At the RPBE level, F in an interstitial site at the commensurate RuAl(110)/low-quartz SiO2(0001) interface with O termination on the SiO2 side (1 solute per 1.26 nm², 10:6 surface unit cell match, twist angle 0°, SiO2 strain 1.1% and -1%) (remark: not checked against measurements; an idealized interface, with no sites tried inside the SiO2; the partner has distorted; the host has moments that may be an artifact; the interface was relaxed in a higher electronic state) shows a segregation energy from an interstitial site in bulk RuAl (negative if bound) (most stable site) of -4.94 eV.